Relaxed structures from a DFT study of Sc(Me-amd)Cp2 adsorbed on Al/Sc-terminated Al3Sc(111) precovered with 2.0 Me-amd per nm²

They can include metastable forms and reference structures, such as a clean host or a free molecule. Learned potentials proposed many of the starting structures, and made any amorphous part.

A slab (Al84C30H55N10Sc29), relaxed in rev-vdW-DF2 with the first 56 atoms held:
208
Lattice="15.3199 0 0 -7.66 13.2674 0 0 0 32.5" pbc="T T F"
Sc 0 0 6
Al 7.66 0 6
Al 2.736 0.948 6
Al 10.396 0.948 6
Sc 5.471 1.895 6
Al 13.131 1.895 6
Al 0.547 2.843 6
Al 8.207 2.843 6
Al 3.283 3.791 6
Sc 10.943 3.791 6
Al -1.641 4.738 6
Al 6.019 4.738 6
Sc 1.094 5.686 6
Al 8.754 5.686 6
Al -3.83 6.634 6
Al 3.83 6.634 6
Al -1.094 7.581 6
Sc 6.566 7.581 6
Al 1.641 8.529 6
Al 9.301 8.529 6
Sc -3.283 9.477 6
Al 4.377 9.477 6
Al -0.547 10.424 6
Al 7.113 10.424 6
Al -5.471 11.372 6
Sc 2.189 11.372 6
Al -2.736 12.32 6
Al 4.924 12.32 6
Al 6.019 0.316 8.364
Al 13.678 0.316 8.364
Al 1.094 1.264 8.364
Sc 8.754 1.264 8.364
Al 3.83 2.211 8.364
Al 11.49 2.211 8.364
Sc -1.094 3.159 8.364
Al 6.566 3.159 8.364
Al 1.641 4.107 8.364
Al 9.301 4.107 8.364
Sc 4.377 5.054 8.364
Al 12.037 5.054 8.364
Al -0.547 6.002 8.364
Al 7.113 6.002 8.364
Al 2.189 6.95 8.364
Sc 9.848 6.95 8.364
Al -2.736 7.897 8.364
Al 4.924 7.897 8.364
Sc 0 8.845 8.364
Al 7.66 8.845 8.364
Al -4.924 9.793 8.364
Al 2.736 9.793 8.364
Al -2.189 10.74 8.364
Sc 5.471 10.74 8.364
Al 0.547 11.688 8.364
Al 8.207 11.688 8.364
Sc -4.377 12.636 8.364
Al 3.283 12.636 8.364
Sc 8.748 10.118 10.64
Al 4.395 0.642 10.706
Sc 12.051 0.648 10.746
Al 7.155 1.588 10.746
Al -0.036 4.428 10.689
Sc 7.673 4.42 10.736
Al 2.765 5.337 10.688
Al 10.376 5.379 10.744
Al 0.559 7.292 10.682
Al -3.828 11.044 10.749
Al 3.854 11.044 10.74
Al -0.578 1.639 10.839
Sc 2.187 2.516 10.771
Al 9.844 2.504 10.778
Al 4.909 3.521 10.754
Al 12.587 3.505 10.754
Sc -2.21 6.336 10.758
Al 5.488 6.296 10.81
Al 8.197 7.268 10.769
Al -4.408 8.177 10.8
Sc 3.298 8.165 10.803
Al -1.575 9.174 10.847
Al 6.015 9.179 10.769
Al 1.131 10.107 10.761
Al 6.57 12.002 10.76
Al -5.953 12.953 10.826
Al 1.667 12.956 10.81
Sc -1.072 12.025 10.922
Sc 1.131 5.703 12.908
Sc 5.458 1.935 12.996
Al 9.235 8.542 13.027
Al 0.538 3.017 13.112
Sc 10.914 3.804 13.106
Al -0.985 7.472 13.115
Al 1.567 8.497 13.121
Al 4.439 9.547 13.055
Al 7.114 10.485 13.098
Al -5.491 11.278 13.123
Al 4.916 12.198 13.052
Al -2.962 12.479 13.113
Sc 0.024 0.045 13.171
Al 10.399 0.988 13.178
Al 8.164 2.825 13.206
Al 3.3 3.863 13.188
Al -1.624 4.719 13.153
Al 6.019 4.744 13.222
Al 8.8 5.747 13.194
Sc -3.292 9.445 13.158
Al 11.474 6.599 13.336
Sc 6.546 7.62 13.287
Al -0.514 10.364 13.315
Sc 2.183 11.358 13.278
Al 2.757 1.069 13.392
Al 13.072 1.978 13.388
Al 7.662 0.059 13.534
Al 3.805 6.597 13.477
N 14.257 1.197 14.718
N -3.309 7.854 14.738
N -1.738 9.756 14.713
N 1.382 0.808 14.758
C 0.293 1.834 14.82
C -1.874 8.264 14.822
H 10.042 4.313 15.31
N 3.861 6.851 15.42
N 5.926 7.893 15.401
H 2.141 5.665 15.504
H 7.826 8.782 15.538
H 3.188 10.048 15.523
N 1.821 11.637 15.455
N 0.091 13.18 15.49
H 6.002 1.057 15.618
H 12.643 0.305 15.739
H -1.968 11.606 15.68
H 10.22 7.453 15.763
H -5.132 12.641 15.786
C 13.719 0.491 15.894
C -4.156 7.994 15.933
C -1.903 10.54 15.944
C 1.79 0.16 16.015
C 0.419 2.777 16.016
H 1.407 3.264 16.012
H -0.358 3.557 15.967
C 10.657 3.764 16.039
H -1.173 6.596 16.029
C -1.134 7.697 16.032
H -0.075 7.999 15.99
C 4.851 7.477 16.073
C 6.914 8.675 16.148
C 1.009 12.44 16.139
H 6.54 12.776 16.06
C 2.752 6.285 16.184
H -4.427 9.042 16.158
C 2.71 10.759 16.218
C 6.807 0.698 16.281
H 9.517 1.857 16.278
H 8.537 6.223 16.347
H 7.417 3.807 16.371
H 6.554 9.701 16.358
H 12.271 5.233 16.52
H -2.82 10.28 16.495
H -6.711 12.948 16.541
C 10.327 2.504 16.611
H 2.089 7.058 16.613
H -1.044 10.415 16.632
H 2.268 0.877 16.709
H 7.27 1.585 16.747
C 11.792 4.275 16.718
H 3.528 11.31 16.721
H 13.816 1.095 16.811
H -3.68 7.559 16.831
H 0.31 2.245 16.979
H 3.095 5.614 16.991
H -1.549 8.056 16.993
H 2.166 10.157 16.97
H 6.322 0.1 17.073
H 7.206 8.195 17.096
C 8.241 5.684 17.245
C 7.642 4.399 17.258
C 11.268 2.237 17.635
C 4.751 7.723 17.56
C 1.098 12.534 17.646
C 12.171 3.33 17.701
H 5.023 8.763 17.794
H 8.508 0.275 17.999
H 3.748 7.536 17.951
H 2.104 12.285 18.004
H 5.462 7.074 18.099
H 0.391 11.834 18.124
H 11.298 1.349 18.264
H 13.005 3.43 18.394
Sc 9.893 4.206 18.369
C 7.389 4.048 18.607
C 8.342 6.136 18.588
H 8.778 7.077 18.918
H 6.944 3.117 18.956
H -3.374 7.078 19.171
C 7.819 5.124 19.43
N 11.125 5.278 19.817
H -2.162 5.923 19.766
C -3.19 6.306 19.932
N 10.163 3.331 20.351
H 7.792 5.148 20.517
H 9.103 1.574 20.679
C 11.021 4.288 20.709
H -3.199 6.809 20.916
H 10.783 1.495 21.247
C 9.903 2.162 21.153
H 12.903 4.087 21.725
C 11.842 4.255 21.972
H 9.559 2.405 22.175
H 11.784 5.218 22.5
H 11.519 3.46 22.653

A slab (Al84C30H55N10Sc29), relaxed in rev-vdW-DF2 with the first 56 atoms held:
208
Lattice="15.3199 0 0 -7.66 13.2674 0 0 0 32.5" pbc="T T F"
Sc 0 0 6
Al 7.66 0 6
Al 2.736 0.948 6
Al 10.396 0.948 6
Sc 5.471 1.895 6
Al 13.131 1.895 6
Al 0.547 2.843 6
Al 8.207 2.843 6
Al 3.283 3.791 6
Sc 10.943 3.791 6
Al -1.641 4.738 6
Al 6.019 4.738 6
Sc 1.094 5.686 6
Al 8.754 5.686 6
Al -3.83 6.634 6
Al 3.83 6.634 6
Al -1.094 7.581 6
Sc 6.566 7.581 6
Al 1.641 8.529 6
Al 9.301 8.529 6
Sc -3.283 9.477 6
Al 4.377 9.477 6
Al -0.547 10.424 6
Al 7.113 10.424 6
Al -5.471 11.372 6
Sc 2.189 11.372 6
Al -2.736 12.32 6
Al 4.924 12.32 6
Al 6.019 0.316 8.364
Al 13.678 0.316 8.364
Al 1.094 1.264 8.364
Sc 8.754 1.264 8.364
Al 3.83 2.211 8.364
Al 11.49 2.211 8.364
Sc -1.094 3.159 8.364
Al 6.566 3.159 8.364
Al 1.641 4.107 8.364
Al 9.301 4.107 8.364
Sc 4.377 5.054 8.364
Al 12.037 5.054 8.364
Al -0.547 6.002 8.364
Al 7.113 6.002 8.364
Al 2.189 6.95 8.364
Sc 9.848 6.95 8.364
Al -2.736 7.897 8.364
Al 4.924 7.897 8.364
Sc 0 8.845 8.364
Al 7.66 8.845 8.364
Al -4.924 9.793 8.364
Al 2.736 9.793 8.364
Al -2.189 10.74 8.364
Sc 5.471 10.74 8.364
Al 0.547 11.688 8.364
Al 8.207 11.688 8.364
Sc -4.377 12.636 8.364
Al 3.283 12.636 8.364
Sc -2.188 6.32 10.635
Al 4.347 0.639 10.678
Al -0.551 1.571 10.689
Al 7.138 1.554 10.686
Al 4.944 3.5 10.677
Al 12.564 3.487 10.744
Al 5.489 6.299 10.726
Al 0.539 7.247 10.747
Al 8.213 7.271 10.705
Al -4.35 8.22 10.742
Al 1.111 10.114 10.734
Al -5.986 12.97 10.723
Sc 2.175 2.544 10.77
Al 9.833 2.469 10.837
Al -0.037 4.373 10.824
Sc 7.684 4.427 10.755
Al 2.791 5.377 10.828
Al 10.37 5.431 10.808
Sc 3.273 8.203 10.79
Al -1.582 9.153 10.809
Al 6 9.199 10.78
Sc 8.771 10.098 10.791
Al 3.839 11.037 10.819
Al -3.859 11.102 10.824
Sc -1.107 11.989 10.757
Al 6.574 11.967 10.75
Al 1.631 12.921 10.764
Sc 12.052 0.602 10.932
Sc 5.463 1.907 12.918
Sc 0.039 0.015 12.992
Sc 6.571 7.575 13.026
Al 7.649 0.073 13.105
Al 13.38 2.037 13.091
Al 8.061 2.796 13.102
Al 3.419 3.73 13.091
Al -1.721 4.801 13.104
Al -3.75 6.703 13.108
Al -1.08 7.501 13.086
Al 9.276 8.316 13.1
Al 1.465 8.649 13.087
Al -2.729 12.483 13.104
Al 2.761 0.922 13.178
Sc 10.906 3.834 13.15
Al 5.984 4.746 13.15
Sc 1.128 5.667 13.17
Sc -3.284 9.512 13.159
Al 10.332 0.966 13.314
Al 3.921 6.649 13.347
Al 4.422 9.451 13.251
Al -0.575 10.447 13.263
Al 7.148 10.444 13.259
Sc 2.199 11.405 13.301
Al 0.626 2.786 13.397
Al 8.672 5.685 13.354
Al -5.51 11.452 13.369
Al 5.001 12.267 13.483
N 10.417 2.32 14.694
N 9.558 4.631 14.732
N 2.678 6.008 14.715
N -1.874 10.275 14.718
N -4.321 10.679 14.721
C 9.195 3.182 14.807
N 1.095 4.106 14.754
C 2.533 4.515 14.81
C -2.953 11.307 14.81
N 2.662 11.877 15.417
N 4.899 12.438 15.423
H 0.665 11.241 15.531
H 6.987 12.514 15.526
H 12.126 1.571 15.658
H 2.696 7.875 15.678
H -0.647 8.893 15.731
H 9.409 9.719 15.711
C 11.342 2.32 15.836
H -0.708 3.774 15.786
H 10.023 6.404 15.769
H 4.362 4.141 15.919
C 2.517 6.814 15.93
C -1.547 9.501 15.927
H 8.019 1.769 15.951
H 3.177 2.811 15.987
C 8.328 2.825 16.013
H 11.85 3.292 15.972
H 7.423 3.453 16.034
C 3.288 3.908 15.99
C 0.312 4.131 16
C 9.912 5.328 15.983
C -4.944 10.188 15.961
C -2.805 12.237 16.012
H -1.814 12.718 16
H -3.571 13.029 15.975
H 5.598 6.201 16.086
C 3.743 12.284 16.088
H -2.348 8.799 16.22
C 1.434 11.686 16.186
C 6.116 12.775 16.157
H 13.849 0.583 16.404
H 10.864 4.982 16.42
H 0.216 5.143 16.429
H 1.502 6.751 16.363
H 4.944 9.258 16.44
H 7.445 8.093 16.539
H -4.334 9.427 16.476
H 1.013 12.637 16.564
H 9.12 5.224 16.741
H 3.247 6.533 16.712
H -5.147 11.009 16.674
H 10.832 2.068 16.782
H 0.747 3.467 16.769
H -1.328 10.158 16.788
H 8.855 2.977 16.974
H 2.919 4.284 16.961
C 6.254 6.25 16.956
H 1.576 10.994 17.036
H -2.917 11.704 16.974
H 6.218 12.188 17.082
C 7.233 7.246 17.191
C 4.869 9.385 17.521
C 3.648 12.599 17.559
H 2.725 13.161 17.764
H 4.494 13.196 17.911
C 6.306 5.319 18.031
H 2.777 8.728 17.972
H 5.678 4.438 18.145
H 6.907 10.136 18.074
H 3.608 11.674 18.155
C 3.73 9.12 18.322
C 7.876 6.95 18.419
C 5.899 9.859 18.38
H 2.264 5.798 18.707
C 7.31 5.75 18.931
H 8.675 7.53 18.879
Sc 5.504 7.481 18.987
H 2.884 4.408 19.623
C 2.711 5.502 19.666
C 4.054 9.424 19.669
C 5.393 9.885 19.703
H 7.588 5.259 19.861
N 3.923 6.254 19.883
H 1.949 5.683 20.448
H 3.404 9.281 20.529
H 5.944 10.174 20.596
C 4.551 6.231 21.062
N 5.646 6.992 21.109
H 4.013 4.335 21.926
H 7.358 7.716 22.036
C 4.054 5.396 22.215
C 6.529 7.027 22.249
H 3.03 5.691 22.489
H 6.978 6.042 22.483
H 4.692 5.493 23.1
H 6.032 7.393 23.167

A slab (Al84C30H55N10Sc29), relaxed in rev-vdW-DF2 with the first 56 atoms held:
208
Lattice="15.3199 0 0 -7.66 13.2674 0 0 0 32.5" pbc="T T F"
Sc 0 0 6
Al 7.66 0 6
Al 2.736 0.948 6
Al 10.396 0.948 6
Sc 5.471 1.895 6
Al 13.131 1.895 6
Al 0.547 2.843 6
Al 8.207 2.843 6
Al 3.283 3.791 6
Sc 10.943 3.791 6
Al -1.641 4.738 6
Al 6.019 4.738 6
Sc 1.094 5.686 6
Al 8.754 5.686 6
Al -3.83 6.634 6
Al 3.83 6.634 6
Al -1.094 7.581 6
Sc 6.566 7.581 6
Al 1.641 8.529 6
Al 9.301 8.529 6
Sc -3.283 9.477 6
Al 4.377 9.477 6
Al -0.547 10.424 6
Al 7.113 10.424 6
Al -5.471 11.372 6
Sc 2.189 11.372 6
Al -2.736 12.32 6
Al 4.924 12.32 6
Al 6.019 0.316 8.364
Al 13.678 0.316 8.364
Al 1.094 1.264 8.364
Sc 8.754 1.264 8.364
Al 3.83 2.211 8.364
Al 11.49 2.211 8.364
Sc -1.094 3.159 8.364
Al 6.566 3.159 8.364
Al 1.641 4.107 8.364
Al 9.301 4.107 8.364
Sc 4.377 5.054 8.364
Al 12.037 5.054 8.364
Al -0.547 6.002 8.364
Al 7.113 6.002 8.364
Al 2.189 6.95 8.364
Sc 9.848 6.95 8.364
Al -2.736 7.897 8.364
Al 4.924 7.897 8.364
Sc 0 8.845 8.364
Al 7.66 8.845 8.364
Al -4.924 9.793 8.364
Al 2.736 9.793 8.364
Al -2.189 10.74 8.364
Sc 5.471 10.74 8.364
Al 0.547 11.688 8.364
Al 8.207 11.688 8.364
Sc -4.377 12.636 8.364
Al 3.283 12.636 8.364
Sc -2.189 6.32 10.636
Al 4.346 0.639 10.678
Al -0.552 1.571 10.688
Al 7.136 1.554 10.686
Al 4.942 3.5 10.677
Al 12.562 3.488 10.744
Al 5.488 6.299 10.727
Al 0.539 7.247 10.747
Al 8.212 7.272 10.705
Al -4.351 8.221 10.743
Al 1.111 10.114 10.734
Al -5.986 12.969 10.723
Sc 2.175 2.544 10.77
Al 9.832 2.47 10.838
Al -0.038 4.373 10.824
Sc 7.682 4.427 10.755
Al 2.791 5.377 10.829
Al 10.369 5.431 10.808
Sc 3.273 8.203 10.792
Al -1.583 9.153 10.809
Al 6 9.199 10.781
Sc 8.77 10.098 10.791
Al 3.838 11.037 10.819
Al -3.859 11.102 10.824
Sc -1.107 11.989 10.757
Al 6.573 11.967 10.75
Al 1.63 12.921 10.764
Sc 12.05 0.602 10.931
Sc 5.461 1.906 12.919
Sc 0.038 0.015 12.992
Sc 6.569 7.576 13.027
Al 7.647 0.072 13.105
Al 13.377 2.037 13.088
Al 8.058 2.795 13.101
Al 3.417 3.73 13.093
Al -1.722 4.801 13.103
Al -3.752 6.703 13.11
Al -1.081 7.501 13.087
Al 9.275 8.317 13.099
Al 1.465 8.649 13.089
Al -2.73 12.482 13.105
Al 2.759 0.922 13.179
Sc 10.905 3.836 13.153
Al 5.981 4.746 13.151
Sc 1.126 5.666 13.171
Sc -3.284 9.512 13.159
Al 10.33 0.968 13.314
Al 4.421 9.452 13.252
Al -0.575 10.448 13.263
Al 7.146 10.444 13.26
Sc 2.198 11.406 13.301
Al 0.623 2.786 13.391
Al 8.672 5.686 13.351
Al 3.918 6.649 13.355
Al -5.511 11.451 13.369
Al 4.999 12.268 13.48
N 10.409 2.321 14.695
N 9.552 4.63 14.733
N 2.674 6.004 14.72
N -1.875 10.274 14.719
N -4.322 10.677 14.721
C 9.186 3.181 14.808
N 1.09 4.103 14.753
C 2.528 4.511 14.813
C -2.955 11.306 14.81
N 2.664 11.883 15.415
N 4.897 12.454 15.419
H 0.67 11.238 15.53
H 6.985 12.518 15.527
H 12.122 1.584 15.661
H 2.689 7.868 15.69
H -0.65 8.89 15.73
H 9.406 9.716 15.709
C 11.343 2.339 15.829
H -0.718 3.779 15.779
H 10.042 6.396 15.769
H 11.857 3.312 15.941
H 4.353 4.135 15.929
C 2.491 6.809 15.933
C -1.544 9.504 15.929
H 8.013 1.769 15.954
H 3.167 2.805 15.989
C 8.32 2.826 16.015
H 7.413 3.451 16.034
C 3.279 3.902 15.995
C 0.309 4.112 16
C 9.881 5.329 15.99
C -4.944 10.18 15.959
C -2.809 12.236 16.012
H -1.818 12.718 16.002
H -3.575 13.027 15.976
H 5.552 6.198 16.113
C 3.742 12.299 16.085
C 6.114 12.805 16.146
H -2.347 8.81 16.231
C 1.436 11.687 16.185
H 1.465 6.757 16.34
H 13.854 0.621 16.358
H 4.828 9.228 16.41
H 10.801 4.952 16.467
H 0.232 5.115 16.453
H 7.379 8.123 16.499
H -4.337 9.413 16.468
H 1.011 12.636 16.561
H 9.057 5.263 16.717
H 3.196 6.516 16.733
H -5.143 10.998 16.677
H 10.839 2.11 16.785
H 0.732 3.422 16.753
H -1.315 10.164 16.785
H 8.846 2.981 16.975
H 2.904 4.276 16.966
C 6.221 6.273 16.971
H 1.584 10.997 17.035
H -2.92 11.701 16.974
H 6.21 12.249 17.09
C 7.19 7.286 17.171
C 4.779 9.385 17.489
C 3.64 12.623 17.554
H 2.721 13.193 17.748
H 4.489 13.216 17.907
H 2.709 8.713 18.017
H 6.821 10.175 17.962
C 6.303 5.365 18.063
H 5.69 4.476 18.203
H 3.589 11.703 18.155
C 3.666 9.129 18.328
C 5.826 9.896 18.304
C 7.854 7.025 18.394
H 2.285 5.771 18.77
H 8.651 7.626 18.831
C 7.314 5.828 18.939
Sc 5.484 7.534 18.987
C 5.356 9.954 19.64
H 2.982 4.405 19.666
C 2.76 5.49 19.721
C 4.022 9.476 19.656
H 7.614 5.361 19.874
N 3.938 6.295 19.924
H 2.003 5.63 20.515
H 3.399 9.35 20.538
H 5.928 10.276 20.508
C 4.587 6.298 21.093
N 5.658 7.094 21.118
H 4.172 4.382 21.977
H 7.362 7.876 22.011
C 6.56 7.16 22.241
C 4.142 5.447 22.255
H 3.101 5.676 22.525
H 7.046 6.191 22.469
H 4.772 5.593 23.139
H 6.069 7.513 23.166

A slab (Al84C30H55N10Sc29), relaxed in rev-vdW-DF2 with the first 56 atoms held:
208
Lattice="15.3199 0 0 -7.66 13.2674 0 0 0 32.5" pbc="T T F"
Sc 0 0 6
Al 7.66 0 6
Al 2.736 0.948 6
Al 10.396 0.948 6
Sc 5.471 1.895 6
Al 13.131 1.895 6
Al 0.547 2.843 6
Al 8.207 2.843 6
Al 3.283 3.791 6
Sc 10.943 3.791 6
Al -1.641 4.738 6
Al 6.019 4.738 6
Sc 1.094 5.686 6
Al 8.754 5.686 6
Al -3.83 6.634 6
Al 3.83 6.634 6
Al -1.094 7.581 6
Sc 6.566 7.581 6
Al 1.641 8.529 6
Al 9.301 8.529 6
Sc -3.283 9.477 6
Al 4.377 9.477 6
Al -0.547 10.424 6
Al 7.113 10.424 6
Al -5.471 11.372 6
Sc 2.189 11.372 6
Al -2.736 12.32 6
Al 4.924 12.32 6
Al 6.019 0.316 8.364
Al 13.678 0.316 8.364
Al 1.094 1.264 8.364
Sc 8.754 1.264 8.364
Al 3.83 2.211 8.364
Al 11.49 2.211 8.364
Sc -1.094 3.159 8.364
Al 6.566 3.159 8.364
Al 1.641 4.107 8.364
Al 9.301 4.107 8.364
Sc 4.377 5.054 8.364
Al 12.037 5.054 8.364
Al -0.547 6.002 8.364
Al 7.113 6.002 8.364
Al 2.189 6.95 8.364
Sc 9.848 6.95 8.364
Al -2.736 7.897 8.364
Al 4.924 7.897 8.364
Sc 0 8.845 8.364
Al 7.66 8.845 8.364
Al -4.924 9.793 8.364
Al 2.736 9.793 8.364
Al -2.189 10.74 8.364
Sc 5.471 10.74 8.364
Al 0.547 11.688 8.364
Al 8.207 11.688 8.364
Sc -4.377 12.636 8.364
Al 3.283 12.636 8.364
Sc -2.189 6.321 10.633
Al 4.345 0.632 10.684
Al -0.54 1.55 10.724
Al 7.135 1.554 10.688
Al 4.948 3.505 10.678
Al 12.564 3.488 10.738
Al 5.487 6.302 10.732
Al 0.536 7.242 10.74
Al 8.21 7.265 10.702
Al -4.347 8.222 10.741
Al 1.083 10.096 10.698
Al 3.85 11.039 10.738
Al 1.623 12.951 10.723
Al 9.835 2.463 10.836
Sc 2.181 2.554 10.755
Al -0.042 4.373 10.823
Sc 7.687 4.422 10.766
Al 2.796 5.385 10.83
Al 10.37 5.43 10.807
Sc 3.271 8.211 10.801
Al -1.586 9.159 10.814
Al 6.001 9.199 10.781
Sc 8.768 10.091 10.782
Al -3.863 11.111 10.838
Sc -1.098 11.99 10.774
Al 6.577 11.974 10.833
Al -6.031 12.976 10.762
Sc 12.057 0.605 10.927
Sc 5.475 1.904 12.922
Sc 6.56 7.573 13.024
Sc 2.168 11.379 12.993
Al 2.786 0.925 13.09
Al 13.343 2.08 13.057
Al 8.075 2.778 13.116
Al 3.418 3.729 13.093
Sc 10.893 3.815 13.145
Al -1.728 4.81 13.093
Al -3.755 6.707 13.099
Al -1.086 7.505 13.099
Al 9.274 8.308 13.091
Al 1.453 8.672 13.104
Al -2.723 12.481 13.115
Al 7.674 0.043 13.186
Al 5.984 4.745 13.165
Sc 1.127 5.689 13.163
Sc -3.266 9.517 13.17
Sc 15.305 0.009 13.299
Al 0.596 2.853 13.31
Al 4.371 9.48 13.267
Al 7.132 10.391 13.252
Al -5.5 11.418 13.311
Al 10.346 0.905 13.388
Al 8.664 5.682 13.373
Al 3.916 6.652 13.37
Al -0.524 10.509 13.398
Al 4.886 12.219 13.544
N 10.455 2.332 14.718
N 1.083 4.093 14.729
N 9.573 4.638 14.733
N 2.661 5.997 14.728
N -4.353 10.687 14.711
C 9.226 3.188 14.818
C 2.518 4.502 14.809
N -1.91 10.27 14.759
C -2.987 11.308 14.821
H 1.467 0.567 15.537
N 4.942 12.461 15.478
N 7.122 13.222 15.455
H 3.165 11.365 15.595
H 12.181 1.616 15.671
H 2.579 7.844 15.738
H 9.309 9.824 15.679
H -0.705 3.689 15.768
H 9.96 6.421 15.788
H -0.757 8.835 15.779
C 11.337 2.285 15.892
C 0.248 4.219 15.935
C 10.051 5.335 15.944
C -4.978 10.128 15.921
H 8.073 1.764 15.973
H 3.155 2.794 15.984
C 8.353 2.829 16.018
H 7.434 3.434 16.019
C 3.255 3.891 16
H 4.329 4.134 15.951
C 2.553 6.767 15.976
C -1.542 9.576 16.003
C -2.852 12.248 16.017
H -1.86 12.727 16.014
H -3.616 13.04 15.968
H 11.761 3.269 16.147
C 6.004 12.959 16.132
C 0.618 0.41 16.225
H 11.112 5.132 16.172
H -0.009 5.266 16.176
H 7.466 7.985 16.155
C 3.726 12.098 16.205
H 4.826 8.898 16.303
H -4.458 9.232 16.303
H 5.947 5.786 16.398
H 3.063 12.962 16.385
H 1.613 6.574 16.519
H -2.387 9.028 16.453
H 0.443 1.369 16.745
H 3.396 6.559 16.663
H -5.033 10.872 16.738
H 10.818 1.899 16.789
H 0.736 3.769 16.818
H 9.443 5.081 16.825
H -1.138 10.274 16.759
H 8.87 3.008 16.979
H 2.869 4.257 16.969
C 7.491 7.283 16.99
H -2.969 11.717 16.98
H -6.714 12.929 16.97
C 6.689 6.126 17.122
H 3.936 11.591 17.157
C 4.937 9.222 17.339
H 6.947 10.201 17.305
C 13.593 0.033 17.6
H 13.781 1.113 17.725
C 6.059 9.915 17.867
H 4.965 13.067 18.049
C 8.322 7.378 18.134
H 6.709 12.772 18.17
C 7.038 5.486 18.343
H 9.055 8.16 18.329
H 3.035 8.55 18.312
C 3.996 9.056 18.386
H 6.598 4.569 18.731
H 3.067 5.528 18.927
C 8.05 6.256 18.965
Sc 5.999 7.678 18.95
C 5.814 10.162 19.24
C 4.538 9.631 19.561
H 3.98 4.346 19.887
C 3.582 5.382 19.887
H 8.524 6.039 19.919
H 6.494 10.649 19.938
N 4.611 6.379 20.029
H 4.08 9.622 20.547
H 2.814 5.439 20.68
N 6.244 7.463 21.112
C 5.269 6.554 21.18
H 7.817 8.554 21.916
H 5.115 4.688 22.237
C 7.114 7.766 22.221
C 4.939 5.76 22.418
H 7.722 6.899 22.548
H 3.875 5.87 22.674
H 6.57 8.144 23.106
H 5.539 6.07 23.279
